DFT results

ordered Ge0.25Si0.75O2 (P321) (ordering with P321 symmetry, 12% of pairs unlike) was studied in PBE+D3 (remark: doubtful: it includes the strain energy of another functional's geometry), where its energy relative to the P3 order equals -5.500 meV/atom.